Calculated properties

At the optB88-vdW//rev-vdW-DF2 level, MoO2Br2* dissociation to MoO2Br* + Br* on Br/Mo(110) with an initial coverage of 5.3 Br atoms/nm² (periodic surface cell of 1.12 square nanometres) (remark: the same calculation in rev-vdW-DF2 missed its lab check on clean surfaces' barriers; the layer rearranges into a higher form than its reference, and a lower one may exist; the barrier may be too high, as the path starts above the reactants' lowest state) shows an activation barrier relative to the adsorbed reactant of 0.46 eV. At the optB88-vdW//rev-vdW-DF2 level, the reaction tmeda* → CH3N(CH3)CH2CHN(CH3)CH3* + H* on Co(0001) (tmeda: tetramethylethylenediamine) (remark: the same calculation in rev-vdW-DF2 missed its lab check) shows an activation barrier relative to the adsorbed reactant of 0.72 eV and an energy of the activated complex relative to the reactant in the gas phase of -0.86 eV.